| Compound | Symmetry | System | Functional | Result |
|---|---|---|---|---|
| TiCdTl$_2$S$_4$ | I-42m | - | GLLB-SC | hole mass (harmonic mean over directions) 0.832 m_e |
| BiSeI | P21/m | +1% biaxial strain in the (100) plane, other dimensions held | rev-vdW-DF2 | hole mass (harmonic mean over directions) 0.996 m_e; energy relative to the unstrained cell 1.142 meV/atom; mean in-plane stress, positive in tension 0.523 GPa |